Simulation summary

Within r2SCAN with spin-orbit coupling, ZrRhAs (space group F-43m) is found to have a band gap with spin-orbit coupling in r2SCAN of 1.42 eV.

LuAgSe2 (space group P-3m1) was studied in r2SCAN with spin-orbit coupling, where its band gap with spin-orbit coupling in r2SCAN equals 1.36 eV.

Within r2SCAN with spin-orbit coupling, MgCdTe2 (space group R3m) is found to have a band gap with spin-orbit coupling in r2SCAN of 1.63 eV.

Within r2SCAN with spin-orbit coupling, Na5Tl2Cl7 (space group Cmmm) is found to have a band gap with spin-orbit coupling in r2SCAN of 2.38 eV.

Within r2SCAN with spin-orbit coupling, SrCaPb (space group Pnma) is found to have a band gap with spin-orbit coupling in r2SCAN of 0.41 eV.

CuZn2GaTe4 (space group I-42m) was studied in r2SCAN with spin-orbit coupling, where its band gap with spin-orbit coupling in r2SCAN equals 1.00 eV.

Within r2SCAN with spin-orbit coupling, Zn2Hf3Ta2O13 (space group P1) is found to have a band gap with spin-orbit coupling in r2SCAN of 3.82 eV.